[r2SCAN+rVV10 on rescaled rev-vdW-DF2 geometries] Al/Sc-terminated Al3Sc(111) with one outermost Al atom replaced by Cu (remark: the same calculation in rev-vdW-DF2 missed its lab check on pure metals): Cu_Al defect formation energy with chemical potentials from solid Cu and solid Al = 0.67 eV, E_seg (vs. equivalent site 4.9 Å deep, negative when this site is preferred) = 0.30 eV
[LAK on r2SCAN geometries] low-density a-InGaZnO4 model with ρ = 5.24 g·cm⁻³, O atom (bonded to 2 Ga and 1 Zn at 1.82 to 1.94 Å), quenched, defect-free, sample ID 8 (remark: such values missed their lab check; a learned potential made the glass): NQCC C_Q for ¹⁷O = 5.64 MHz
[rev-vdW-DF2] cyclo[C(CH2CH3)CH2CH2CH2CH2CH] surface species on ruthenium (10-11) (remark: this method missed its lab check on binding energies): harmonic ΔG_ads at 200 °C, 10 Pa = -0.34 eV, harmonic ΔG_ads at 300 °C, 10 Pa = -0.05 eV, harmonic ΔG_ads at 400 °C, 10 Pa = 0.23 eV
[hybrid DFT (HSE06)] vacancy of S in free-standing monolayer MoSSe (Janus 2H) (remark: such sites, shapes and spins missed their lab check): total spin moment, charge state +1 = 1 μ_B, total spin moment, charge state 0 = 0.0 μ_B
[hybrid DFT (HSE06)] InNTi2 MAX phase, r²SCAN geometry: average Fermi velocity = 4.92 ×10⁵ m/s
[DFT (r2SCAN)] B-doped wurtzite GaN with B on 16.7% of cation sites, zero stress, one Ga40B8N48 special quasirandom structure (SQS), single-domain (remark: not checked against measurements; functionals disagree widely): piezoelectric constant e33 = 0.03 C m⁻²
[harmonic transition-state theory on RPBE//rev-vdW-DF2] PH* → H* + P* on Al-terminated θ-CuAl2(001): log10 of the forward rate constant in s⁻¹ at 200 °C = 10.2, log10 of the forward rate constant in s⁻¹ at 300 °C = 10.7, log10 of the forward rate constant in s⁻¹ at 400 °C = 11.0, lg(k_rev/s⁻¹) at 300 °C, site-normalised, unit coverages = 6.9
[harmonic transition-state theory on RPBE//rev-vdW-DF2] elementary step HCl* → Cl* + H* on N/Mo(110) (N precoverage 8.0 nm⁻²), in-plane cell area 1.12 nm² (remark: an adsorbed state may be short-lived): log10 of the forward rate constant in s⁻¹ at 200 °C = 3.8, log10 of the forward rate constant in s⁻¹ at 300 °C = 5.2, log10 of the forward rate constant in s⁻¹ at 400 °C = 6.3
[r2SCAN on r2SCAN+rVV10 geometries] free-standing (001) slab of tetragonal (P42/nmc) Hf0.5Zr0.5O2 with 8 cation layers, indexed on a 3.6 × 3.6 × 5.2 Å cell, Hf and Zr in alternate planes, in-plane lattice relaxed, with areas as cut, bare (remark: not checked against measurements; the film left that phase as it relaxed, and what it became depends on the search): surface excess energy per unit area relative to the parent crystal, averaged over both sides = 0.950 J m⁻², energy with respect to the bulk monoclinic (P21/c) phase = 303.7 meV per cation, magnitude of the vacuum-level step across the film = 0.01 eV
[a collision-limit estimate on PBE0-D3(BJ)] gas-phase reaction Zn(acac)2(py) → Zn(acac)2 + pyridine, acac: acetylacetonato, py: pyridine (remark: not checked against measurements; at the collision or kT/h limit): log10 of the upper limit to the high-pressure-limit rate constant (s⁻¹) at 200 °C = 13.0
[ωB97M-V/SMD//B3LYP-D4 with no outer waters and a literature proton hydration energy] aqueous half-reaction [Cu(HS)(H2O)4]⁺ + e⁻ ⇌ [Cu(HS)(H2O)] + 3 H2O, ligand, in any protonation state: sulfide (remark: this method missed its lab check; the method's mean absolute error on like measurements is 0.49 V): standard reduction potential E° versus the standard hydrogen electrode = 0.94 V
[DFT-PBEsol] Sr-doped wurtzite Zn0.67Mg0.33O with Sr on 8.33% of cation sites, zero stress, one Zn28Mg16Sr4O48 special quasirandom structure (SQS), single-domain (remark: not checked against measurements): piezoelectric constant e33 = 1.51 C m⁻², piezoelectric constant e31 = -0.56 C m⁻², piezoelectric constant e15 = -0.48 C m⁻², thin-film piezoelectric stress constant e31,f (clamped) = -1.45 C m⁻²
[RPBE] diffusion of the Al vacancy along the Σ7 (321)[-111] symmetric tilt grain boundary in CsCl-type NiAl (remark: not checked against measurements): E_segr vs the same defect in bulk NiAl (<0 = bound) = -0.43 eV
[rev-vdW-DF2//r2SCAN+rVV10] O-covered Ge(100) at 0.8 O atoms/nm², starting from the clean p(2×2) buckled-dimer surface, reaction 1/2 O2(g) → O(surface), surface area of 1.28 nm² per cell (remark: r2SCAN+rVV10 missed its lab check on metals; a rebuilt layer, which a real surface needn't reach): average reaction energy from zero to this coverage = -2.45 eV
[DFT-PBEsol] diffusion of the Si vacancy along the coincidence interface of Si-terminated CoSi2(111) with β-Si3N4(0001), 4:1 coincidence cell, rotation angle 0°, Si3N4 strained by -1.2% and -1.2% (remark: the same calculation in r2SCAN missed its lab check; an idealized interface): E_segr vs the same defect in bulk CoSi2 (<0 = bound) = -0.47 eV
[PBE0-D3(BJ)//ωB97X-D3(BJ)] gaseous Ru(MeCp)(dmpd), name: (2,4-dimethylpentadienyl)(methylcyclopentadienyl)ruthenium (remark: not checked against measurements; the ion is at best metastable): AEA (anion rearranges) = -0.54 eV, E(neutral) − E(anion) at the rearranged anion geometry = 1.11 eV
[PBE0-D3(BJ)/SMD//B3LYP-D4 with no outer waters] aqueous conversion of [WO2(H3SiO4)(OH)(H2O)2] (distorted octahedral, singlet, ligand bound by 1 O, protonated at O ×3) to [WO2(H3SiO4)(OH)(H2O)] (trigonal bipyramidal, singlet, ligand bound by 1 O, protonated at O ×3), balanced by liquid water; ligand, in any protonation state: silicate (remark: not checked against measurements): ΔG°(25 °C) = 8.5 kJ mol⁻¹
[r2SCAN+rVV10] MeNH2 adsorbed on bare RuAl(110), coverage 1.00 × 10¹⁴ cm⁻², molecular state: min. d(N–Ru), adsorbate N to surface Ru = 2.22 Å, largest change in C-N bond length on adsorption = 0.014 Å, largest change in C-H bond length on adsorption = -0.007 Å, largest change in N-H bond length on adsorption = 0.003 Å
[ωB97M-V/SMD//B3LYP-D4] third transition state of H3PO4-aided water attack on the silicon nitride model cluster Si(NH2)3-NHSi(OH)3 in aqueous solution (Si–N cleavage pathway), 3 further explicit waters, etchant at 1 mol/L, associative path; at this point: 2 H transfers: Wiberg bond index of the Si–N bond to the leaving group = 0.83, intrinsic atomic orbital partial charge on the central silicon atom = 1.76 e, IAO charge q(N) of the leaving atom = -1.20 e
[r2SCAN+rVV10] amorphous SiOCN network in which 11% of the atoms are hydrogen (simulation cell Si40O40N18C10H14), reaction Si-O + H2 → Si-H + H-O of one molecule with one Si-O bond, state: product, site: one bond picked for low ETS, r = 1.67 Å, attacked Si coordination: 3 O + 1 C, leaving O coordination: 2 Si at 158° to the bond (remark: the glass is a bond-switching model): d(Si–O) between the attacked and leaving atoms = 2.73 Å, r(Si_attacked–H_mol) for the molecule's attacking atom = 1.47 Å, internuclear distance r between the attacking and transferred H atoms of the molecule = 2.14 Å, r(leaving O···transferred H) = 0.97 Å
[DFT (r2SCAN)] V_O-2H complex in a-InGaZnO with In:Ga:Zn = 5:1:3, mean across sites (remark: a learned potential made the glass; not checked against measurements; the RPA puts such levels lower in energy): (0/+2) CTL below the CBM = -1.10 eV, E_CBM − ε(+2/0), with any energy-lowering hop made in each charge state = -0.97 eV
[r2SCAN+rVV10//rev-vdW-DF2] surface dissociation step SiFN(CH3)2* + * → SiN(CH3)2* + F* on Co/Si-terminated CoSi(100) (remark: not checked against measurements; the slab's lower magnetic state isn't used): ΔrE for separately adsorbed species = 0.79 eV
[HISS] 4H-silicon carbide (P6_3mc), Mg replacing Si, quasi-cubic Si site, spin moment 1 μB in charge state -1 and 0 μB in charge state -2 (remark: such values missed their lab check): 0 K emission peak width (FWHM) for capture of a CBM electron by the -1 charge state = 0.48 eV, PL FWHM (0 K, hole capture, initial charge -2) = 0.42 eV
[r2SCAN+rVV10] (001)-oriented silicon (2×1 surface, bare apart from the active site), loss peak (mostly the antisymmetric Si-H stretch of SiH2 bonded to Ge and Si) in the infrared difference spectrum (after less before, reacting groups only, field normal to the surface, 20 cm-1 line width) of the step SiH2* → SiH* + H* (bridging neighbouring atoms of two dimers in one row (Si and Ge)), in-plane cell area of 2.4 nm² (remark: the product may have lower forms): vibrational frequency in the harmonic approximation = 2179 1/cm
[DD-RSH-CAM] tetragonal lead titanate (P4mm), Si replacing Pb (remark: a lower state may be missing): PL FWHM (300 K, hole capture, initial charge +1) = 0.88 eV
[ωB97X-D3(BJ)] exchange reaction SiHCl3(g) + SiH3N(CH3)2(g) → SiCl3N(CH3)2(g) + SiH4(g): bond length r(Si–H) (reactant 1, reacting bond) = 1.47 Å, Mayer bond order in reactant 1 of the Si–H bond involved in the reaction = 0.94, Hirshfeld partial charge on the Si atom of the first reactant = 0.35 e, internuclear distance of the reacting Si–N bond in the second reactant = 1.72 Å, Mayer bond order (MBO) of the reactive Si–N bond in the second reactant = 1.11, Hirshfeld charge on Si in the second reactant = 0.34 e
[r2SCAN+rVV10] polar orthorhombic (Pca21) Hf0.5Zr0.5O2 with Ca on 3.12% of the cation sites and compensating vacancies on 1.56% of the O sites, polar-phase (111) in-plane lattice, ε∥ = +2%, this phase in its lowest-energy epitaxial orientation, single quasirandom Zr16Hf15CaO63 supercell (remark: not checked against measurements): theoretical band gap (counting any defect levels) = 4.0 eV
[r2SCAN-D4//PBE0-D3(BJ)] the gas-phase reaction ScCp2(CF3) → ScCp2 + CF3 (remark: not checked against measurements): BDE_298 = 312.9 kJ mol⁻¹
[ωB97M-V//ωB97X-D3(BJ)] gas-phase dissociation GaCl2(SMe)⁺ → GaCl2 + SMe⁺ (remark: not checked against measurements): D(0 K) = 3.05 eV
[ωB97M-V//PBE0-D3(BJ)] gas-phase reaction MoCl2(OiPr)3 → MoCl2(OiPr)2 + OiPr (remark: not checked against measurements): BDE_298 = 262.0 kJ mol⁻¹, G(products) − G(reactants) at 298 K and 1 bar = 202 kJ mol⁻¹, G(products) − G(reactants) at 500 K and 1 bar = 160 kJ mol⁻¹, G(products) − G(reactants) at 700 K and 1 bar = 119 kJ mol⁻¹
[transition-state theory on optB88-vdW//r2SCAN+rVV10] pristine Cu(111), reaction [C2H5S]* + HfCp(NMe2)3 → NMe2* + [C2H5S]Hf(C5H5)(NMe2)2 (HfCp(NMe2)3 = (cyclopentadienyl)tris(dimethylamido)hafnium) at a full inhibitor layer of ethanethiol (bound by EtSH → C2H5S* + ½ H2; 6.1 per nm²), supercell area 1.48 nm², p_gas = 10 Pa (remark: not checked against measurements; a higher saddle may lie on the way; a surface atom is drawn up, over an unknown barrier; an inhibitor lifts off the surface, over an unknown barrier; an unconfirmed saddle; with estimated vibrations): Arrhenius activation energy referenced to the adsorbed state at 250 °C = 2.22 eV, common logarithm of the forward reaction rate coefficient (per second, from the adsorbed state) at 250 °C = -11.6, common logarithm of the rate coefficient for the reverse process (per second) at 250 °C = 11.7, log10 of the fraction of impinging molecules that react at 250 °C = -24.9
[DFT (r2SCAN)] amorphous mixed oxide of indium, gallium and zinc in the atomic proportions 1:3:6, O atom (neighbours Zn at 1.91 Å (which has 3 O), Zn at 1.97 Å (4 O), Zn at 2.17 Å (4 O), In at 2.18 Å (5 O); 1.92 Å from the defect) at an O vacancy holding one H (charge 0; as H on metal; the missing O was bonded to 1 In and 2 Zn; nearest metals Zn at 1.8 Å, In at 2.2 Å, Zn at 2.5 Å, Zn at 2.8 Å and Zn at 3.0 Å) (remark: not checked against measurements; a learned potential made the glass; it may ionize in a larger cell; this form is never the stable one in HSE06): ¹⁷O isotropic hyperfine coupling constant = -79.0 MHz, principal value of A(¹⁷O) with the smallest magnitude = -64.0 MHz, oxygen-17 principal hyperfine parameter A of intermediate magnitude = -64.0 MHz, principal value of A(¹⁷O) with the largest magnitude = -109 MHz